DFT results

formula & symmetry & system & theory & remark & result \\
\hline
AlAsSiS & P3m1 & - & r2SCAN+D4+SOC & - & hole conductivity effective mass (directional harmonic mean) 0.506 m_0 \\
MoW2ZrN2 & P4mm & (110) face, 8.5 Å thick layer & rev-vdW-DF2 & doubtful: it includes the strain energy of another functional's geometry & γ_surf 2.14 J m-2 \\
WV2O6 & P42/mnm & (100) surface, 4.6 Å film & HSE & - & computed band gap 2.33 eV \\
Sn4NiPd2 & R-3m & (10-11) face, 7.2 Å thick layer & r²SCAN & - & computed band gap 0.00 eV \\
NaAuSe2 & P21/c & (010) surface, 8.4 Å film & GGA-PBEsol & - & computed lowest direct band-gap energy E_dir 0.320 eV \\
RhMnLaGe2 & I-4m2 & neutral Rh vacancy defect, 30-atom supercell & GGA-PBEsol & - & N(E) within ~0.4 eV of E_F 0.646 states/eV per atom; spin polarisation of the electronic states near the Fermi level 3.61 %; net spin magnetization integrated over the cell 0.472 Bohr magnetons; largest local magnetic moment (spin contribution) 2.776 Bohr magnetons \\
ordered NaSe0.5S0.5 & P63mc & - & GGA-PBEsol & - & m_e* 0.34 m_0 \\
Pt8Mg & I4/mmm & (110) face, 5.9 Å thick layer & rev-vdW-DF2 & doubtful: it includes the strain energy of another functional's geometry & γ_surf 2.23 J m-2 \\
Hf8C5N3 & R-3m & neutral Hf vacancy defect (next to 3 C and 3 N), 32-atom host supercell, chemical potentials taken from the elemental phases & r2SCAN+SOC & doubtful: it includes the strain energy of another functional's geometry & formation enthalpy 5.54 eV \\
Bi2LiK2Rb2Cs & R-3m & - & HSE & - & volumetric mass density 3.891 g/cm³; mean NN distance 3.378 Å; a-axis lattice constant 6.280 Å; lattice parameter c 30.25 Å; mean Rb–neighbor distance (14 nearest neighbors) 4.112 Å; mean Cs–neighbor distance (14 nearest neighbors) 4.104 Å \\
Ta2ScYN4O2 & Cm & - & GGA-PBEsol & - & m_e* 0.37 m_0 \\
FeAgRb2F6 & Fm-3m & Hg incorporated on the Ag sublattice, 1/4 substitution & mBEEF & not the ground state; doubtful & net spin magnetization integrated over the cell 19 Bohr magnetons \\